First-principles data

Within ωB97M-V/SMD//B3LYP-D4, the transition state in the aqueous cleavage of the Zn-O bond of Zn(OH)(H2O)2-OSn(OH)3 (a cluster model of an oxide of In, Ga, Zn or Sn, such as IGZO or ITO) by OH⁻ (3 further explicit waters, etchant at 1 mol/L, hydrolysis; at this point: Zn-O forms and Zn-O breaks) is found to have a Zn-O Wiberg bond order (bond to the leaving group) of 0.04, an intrinsic atomic orbital charge on the central Zn of 1.55 e, an intrinsic atomic orbital charge on the leaving O of -0.93 e and a Zn-O Wiberg bond order (forming bond) of 0.10.
Within ωB97M-V/SMD//B3LYP-D4, the second transition state in the aqueous cleavage of the Zn-O bond of Zn(OH)(H2O)2-OIn(OH)2(H2O) (a cluster model of an oxide of In, Ga, Zn or Sn, such as IGZO or ITO) by F⁻ (3 further explicit waters, etchant at 1 mol/L, a path on which the metal first binds the new group; at this point: Zn-O breaks) is found to have a Zn-O Wiberg bond order (bond to the leaving group) of 0.04.